{"formula": "grain boundary diffusion of Al along the Σ7 (321)[1̄11] symmetric tilt boundary in fcc Rh", "xc": "RPBE", "remark": "the same calculation in r2SCAN missed its lab check", "energy barrier for migration along [1̄11] of the pair formed by Al on a Rh site and a Rh vacancy [eV]": 0.90, "energy barrier for migration along [14̄5] of the pair formed by Al on a Rh site and a Rh vacancy [eV]": 0.90, "Al interstitial(cy) migration barrier along [1̄11] [eV]": 1.55, "Al interstitial(cy) migration barrier along [14̄5] [eV]": 1.88}